{"compound": "decomposition of surface-bound CH2C(CH2)NCHCHN to surface-bound CH2C(CH2)N and CHCHN on aluminum-terminated NiAl(100)", "method": "harmonic transition-state theory on optB88-vdW//rev-vdW-DF2", "remark": "the same calculation in rev-vdW-DF2 missed its lab check on barriers", "log10 of the forward rate coefficient in s⁻¹ at 200 °C": 2.0, "log10 of the forward rate coefficient in s⁻¹ at 300 °C": 4.1, "log10 of the forward rate coefficient in s⁻¹ at 400 °C": 5.5, "base-10 logarithm of the per-site reverse rate constant in s⁻¹ at 300 °C and unit coverages": -11.2}
{"compound": "reaction H2O* + O* → 2 OH* on Rh(211) precovered with 7.5 O per nm²", "system": "in-plane cell area 1.07 nm²", "method": "harmonic transition-state theory on r2SCAN+rVV10//rev-vdW-DF2", "remark": "the same calculation in rev-vdW-DF2 missed its lab check on clean surfaces' barriers; the layer rearranges into a higher form than its reference, and a lower one may exist; the slab's lower magnetic state isn't used", "log10 of the forward rate coefficient in s⁻¹ per surface site at 200 °C, for unit coverages of the reactants": 11.4, "log10 of the forward rate coefficient in s⁻¹ per surface site at 300 °C, for unit coverages of the reactants": 11.5, "log10 of the forward rate coefficient in s⁻¹ per surface site at 400 °C, for unit coverages of the reactants": 11.6, "base-10 logarithm of the per-site reverse rate constant in s⁻¹ at 300 °C and unit coverages": 4.8}
{"compound": "reaction Ir(MeCp)(cod)* → Ir(cod)* + (MeCp)* on Ir(100)", "system": "cod: 1,5-cyclooctadiene", "method": "harmonic transition-state theory on optB88-vdW//rev-vdW-DF2", "remark": "the same calculation in rev-vdW-DF2 missed its lab check on barriers; the path may rise further; only an estimate, as no saddle converged", "log10 of the forward rate coefficient in s⁻¹ at 200 °C": 11.0, "log10 of the forward rate coefficient in s⁻¹ at 300 °C": 11.3, "log10 of the forward rate coefficient in s⁻¹ at 400 °C": 11.5, "base-10 logarithm of the per-site reverse rate constant in s⁻¹ at 300 °C and unit coverages": -23.6, "log₁₀ of the surface reaction probability per collision from the gas phase at 300 °C": 0.0}
{"compound": "reaction Ru(dmpd)2* → Ru(dmpd)* + dmpd* on Ru(10-15) precovered with 5.9 NH per nm²", "system": "1.69 nm² cell, dmpd: 2,4-dimethylpentadienyl", "method": "harmonic transition-state theory on r2SCAN+rVV10//rev-vdW-DF2", "remark": "the same calculation in rev-vdW-DF2 missed its lab check on clean surfaces' barriers; the layer rearranges into a higher form than its reference, and a lower one may exist; the search may have missed a lower arrangement of the layer; may be too fast, as any rise to the separated fragments isn't counted; DFT didn't follow the whole path", "log10 of the forward rate coefficient in s⁻¹ at 200 °C": 11.3, "log10 of the forward rate coefficient in s⁻¹ at 300 °C": 11.8, "log10 of the forward rate coefficient in s⁻¹ at 400 °C": 12.1, "log10 of the reactive sticking probability at 300 °C, assuming no blocking by the layer": 0.0}
{"compound": "the reaction NiCp(NO)* → Ni(Cp)* + NO* on Ni/Si-terminated NiSi(111) precovered with 2.6 Si per nm²", "system": "1.16 nm² cell", "method": "harmonic transition-state theory on RPBE//rev-vdW-DF2", "remark": "an adsorbed state may be short-lived; may be too fast, as any rise to the separated fragments isn't counted", "log10 of the forward rate coefficient in s⁻¹ at 200 °C": 12.5, "log10 of the forward rate coefficient in s⁻¹ at 300 °C": 12.6, "log10 of the forward rate coefficient in s⁻¹ at 400 °C": 12.6}
{"compound": "reaction Ti(C6H6)2* → Ti(cyclo[CCHCHCHCHCH])(C6H6)* + H* on Si-terminated C54-TiSi2(111) precovered with 13.2 H per nm²", "system": "in-plane cell area 1.82 nm²", "method": "harmonic transition-state theory on r2SCAN+rVV10//rev-vdW-DF2", "remark": "the same calculation in rev-vdW-DF2 missed its lab check on clean surfaces' barriers; the surface itself rearranges; the layer rearranges into a lower form than its reference; the layer has a lower arrangement that the search missed; counts from the reactant's rearranged layer; the search may have missed a lower arrangement of the layer; may include a further rebuilding of the surface; may be too fast, as any rise to the separated fragments isn't counted", "log10 of the forward rate coefficient in s⁻¹ at 200 °C": 2.7, "log10 of the forward rate coefficient in s⁻¹ at 300 °C": 4.4, "log10 of the forward rate coefficient in s⁻¹ at 400 °C": 5.5}
{"compound": "step MoBr4* + SiCl3* → MoBr3* + SiBrCl3* on the Si-terminated (10-11) facet of hexagonal MoSi2", "method": "harmonic transition-state theory on optB88-vdW//rev-vdW-DF2", "remark": "the same calculation in rev-vdW-DF2 missed its lab check on barriers; the surface itself rearranges", "log10 of the forward rate coefficient in s⁻¹ per surface site at 200 °C, for unit coverages of the reactants": -5.4, "log10 of the forward rate coefficient in s⁻¹ per surface site at 300 °C, for unit coverages of the reactants": -2.2, "log10 of the forward rate coefficient in s⁻¹ per surface site at 400 °C, for unit coverages of the reactants": 0.0, "base-10 logarithm of the per-site reverse rate constant in s⁻¹ at 300 °C and unit coverages": -0.1}
{"compound": "reaction MoCp2* → Mo(Cp)* + (Cp)* on Mo(111)", "method": "harmonic transition-state theory on r2SCAN+rVV10//rev-vdW-DF2", "remark": "the same calculation in rev-vdW-DF2 missed its lab check on barriers; an adsorbate's ring lies on the surface, and has nearly left its metal", "log10 of the forward rate coefficient in s⁻¹ at 200 °C": 8.3, "log10 of the forward rate coefficient in s⁻¹ at 300 °C": 9.1, "log10 of the forward rate coefficient in s⁻¹ at 400 °C": 9.7}
{"compound": "H2* + Br* → HBr* + H* on the mixed hafnium–nitrogen-terminated (100) surface of HfN", "method": "harmonic transition-state theory on optB88-vdW//rev-vdW-DF2", "remark": "the same calculation in rev-vdW-DF2 missed its lab check on barriers; a lower path, on which other bonds change too, may exist; freeing the products takes more than this barrier; the path's real top is probably higher; probably too high; only an estimate, as no saddle converged; a reactant or product has no intact minimum", "log10 of the forward rate coefficient in s⁻¹ per surface site at 200 °C, for unit coverages of the reactants": -7.2, "log10 of the forward rate coefficient in s⁻¹ per surface site at 300 °C, for unit coverages of the reactants": -3.8, "log10 of the forward rate coefficient in s⁻¹ per surface site at 400 °C, for unit coverages of the reactants": -1.4}
{"compound": "the reaction CH3CHCH2* → CH3CHCH* + H* on Si-terminated Mo5Si3(110)", "method": "harmonic transition-state theory on optB88-vdW//rev-vdW-DF2", "remark": "the same calculation in rev-vdW-DF2 missed its lab check on barriers", "log10 of the forward rate coefficient in s⁻¹ at 200 °C": 5.4, "log10 of the forward rate coefficient in s⁻¹ at 300 °C": 6.7, "log10 of the forward rate coefficient in s⁻¹ at 400 °C": 7.6, "base-10 logarithm of the per-site reverse rate constant in s⁻¹ at 300 °C and unit coverages": 6.4, "log₁₀ of the surface reaction probability per collision from the gas phase at 300 °C": -0.1}
{"compound": "*CH2CHNCH2 → *CH2NCHCH + *H on Ni2Al3(10-11) (Al-terminated)", "method": "harmonic transition-state theory on optB88-vdW//rev-vdW-DF2", "remark": "the same calculation in rev-vdW-DF2 missed its lab check on barriers", "log10 of the forward rate coefficient in s⁻¹ at 200 °C": 1.5, "log10 of the forward rate coefficient in s⁻¹ at 300 °C": 3.5, "log10 of the forward rate coefficient in s⁻¹ at 400 °C": 5.0, "base-10 logarithm of the per-site reverse rate constant in s⁻¹ at 300 °C and unit coverages": 3.8, "log₁₀ of the surface reaction probability per collision from the gas phase at 300 °C": 0.0}
{"compound": "adsorbed Ru(CO)4 splitting into adsorbed Ru(CO)3 and adsorbed CO on the Al-terminated (100) facet of RuAl, precovered with 1.9 CH3CH(CH2)CH3 nm⁻²", "system": "in-plane cell area 1.07 nm²", "method": "harmonic transition-state theory on optB88-vdW//rev-vdW-DF2", "remark": "the same calculation in rev-vdW-DF2 missed its lab check on clean surfaces' barriers; an adsorbed state may be short-lived; it may split as it lands; may be too fast, as any rise to the separated fragments isn't counted", "log10 of the forward rate coefficient in s⁻¹ at 200 °C": 12.7, "log10 of the forward rate coefficient in s⁻¹ at 300 °C": 12.7, "log10 of the forward rate coefficient in s⁻¹ at 400 °C": 12.7}
{"compound": "the reaction ZrCpCl3* → ZrCl3* + (Cp)* on Al-terminated D023-ZrAl3(110)", "method": "harmonic transition-state theory on RPBE//rev-vdW-DF2", "remark": "DFT didn't follow the whole path", "log10 of the forward rate coefficient in s⁻¹ at 200 °C": 1.5, "log10 of the forward rate coefficient in s⁻¹ at 300 °C": 3.7, "log10 of the forward rate coefficient in s⁻¹ at 400 °C": 5.2, "base-10 logarithm of the per-site reverse rate constant in s⁻¹ at 300 °C and unit coverages": 5.0, "log₁₀ of the surface reaction probability per collision from the gas phase at 300 °C": -14.0}
{"compound": "surface reaction AlH(CH3)2I* + Cu* → AlH(CH3)I* + Cu(CH3)* on η2-CuAl(001) (setting b < c < a) with a mixed Al/Cu surface termination", "method": "harmonic transition-state theory on rev-vdW-DF2", "remark": "this method missed its lab check on barriers", "log10 of the forward rate coefficient in s⁻¹ per surface site at 200 °C, for unit coverages of the reactants": 5.3, "log10 of the forward rate coefficient in s⁻¹ per surface site at 300 °C, for unit coverages of the reactants": 6.5, "log10 of the forward rate coefficient in s⁻¹ per surface site at 400 °C, for unit coverages of the reactants": 7.3, "base-10 logarithm of the per-site reverse rate constant in s⁻¹ at 300 °C and unit coverages": 2.4}
{"compound": "reaction AlH3(N(CH3)3)* → AlH3* + N(CH3)3* on Al/Co-terminated CoAl(110) precovered with 6.6 CO per nm²", "system": "in-plane cell area 0.91 nm²", "method": "harmonic transition-state theory on rev-vdW-DF2", "remark": "this method missed its lab check on clean surfaces' barriers; no saddle, and the path may rise further; may be too fast, as any rise to the separated fragments isn't counted", "log10 of the forward rate coefficient in s⁻¹ at 200 °C": 0.7, "log10 of the forward rate coefficient in s⁻¹ at 300 °C": 3.1, "log10 of the forward rate coefficient in s⁻¹ at 400 °C": 4.7, "log10 of the reactive sticking probability at 300 °C, assuming no blocking by the layer": 0.0}